First-principles data

Within r2SCAN+rVV10, a-Si<sub>0.65</sub>B<sub>0.29</sub>Y<sub>0.06</sub>O<sub>0.951</sub>N<sub>0.583</sub> (remark: a learned potential made the glass) is found to have a longitudinal speed of sound of 7.09 km/s and a transverse speed of sound of 4.10 km/s. Within r2SCAN+rVV10, amorphous Al46Pb23Ge16Zr15 oxide (remark: a learned potential made the glass) is found to have a density of 5.086 g/cm³, a Young's modulus of 74.536 GPa, a mean coordination of the cations of 4.838, a mean bond length of 2.052 Å and a formation energy of -2.663 eV/atom. Within HSE06, a N interstitial in a-Al<sub>40</sub>O<sub>60</sub> (averaged over sites) (remark: this method missed its lab check; a learned potential made the glass) is found to have a vertical level above valence band (charge -3 to -2) of 2.02 eV and a vertical level below conduction band (charge -3 to -2) of 3.48 eV. Within r2SCAN+rVV10, a-Sb<sub>39</sub>Ge<sub>8</sub>Te<sub>53</sub> (remark: a learned potential made the glass) is found to have a harmonic heat capacity (500 K) of 0.205 J/(g K) and a harmonic heat capacity (600 K) of 0.205 J/(g K). Within r2SCAN+rVV10, amorphous Ta65Al27Hf8 oxide (remark: a learned potential made the glass) is found to have an electronic dielectric constant of 3.87 and a static dielectric constant of 15.7. Within HSE06, a Cr substitutional on Mg in a-Ca<sub>10</sub>Mg<sub>10</sub>Si<sub>20</sub>O<sub>60</sub> (remark: this method failed its lab check; a learned potential made the glass; HSE06 spreads holes too much in silica; the carrier often lies away from the defect) is found to have a standard deviation over sites of the transition level above valence band (+3/+1) of 0.40 eV. amorphous 53.8Ta<sub>2</sub>O<sub>5</sub>-46.2SiO<sub>2</sub> (mol%) was studied in r2SCAN+rVV10 (remark: a learned potential made the glass), where its electronic dielectric constant equals 3.61 and its static dielectric constant equals 13.6. amorphous 56.2La<sub>2</sub>O<sub>3</sub>-43.8SrO (mol%) was studied in r2SCAN+rVV10 (remark: a learned potential made the glass), where its mean Born charge (La) equals 3.92 e, its mean Born charge (O) equals -2.58 e and its mean Born charge (Sr) equals 2.44 e. amorphous 50Al<sub>2</sub>O<sub>3</sub>-19.5P<sub>2</sub>O<sub>5</sub>-30.5SiO<sub>2</sub> (mol%) was studied in r2SCAN+rVV10 (remark: a learned potential made the glass), where its mean Born charge (Al) equals 2.81 e, its mean Born charge (O) equals -1.67 e, its mean Born charge (P) equals 3.52 e and its mean Born charge (Si) equals 3.16 e. Within r2SCAN+rVV10, amorphous 41.8Ta<sub>2</sub>O<sub>5</sub>-25.5SrO-25.5ZrO<sub>2</sub>-7.1SiO<sub>2</sub> (mol%) (remark: a learned potential made the glass) is found to have a Cahill-Pohl minimum thermal conductivity at 300 K of 0.76 W/(m K), a Cahill-Pohl minimum thermal conductivity at high temperature of 0.82 W/(m K), a longitudinal speed of sound of 4.12 km/s and a transverse speed of sound of 2.24 km/s. amorphous 51.9SiO<sub>2</sub>-31.7SrO-5.8La<sub>2</sub>O<sub>3</sub>-10.6MgO (mol%) was studied in a learned potential, where its density equals 3.657 g/cm³, its number density equals 67.975 atoms/nm³ and its mean coordination of the cations equals 5.327. a-As<sub>43</sub>S<sub>40</sub>Se<sub>17</sub> was studied in r2SCAN+rVV10 (remark: a learned potential made the glass), where its harmonic heat capacity (100 K) equals 0.258 J/(g K), its harmonic heat capacity (150 K) equals 0.322 J/(g K), its harmonic heat capacity (200 K) equals 0.359 J/(g K), its harmonic heat capacity (250 K) equals 0.380 J/(g K), its harmonic heat capacity (300 K) equals 0.392 J/(g K) and its harmonic heat capacity (400 K) equals 0.406 J/(g K).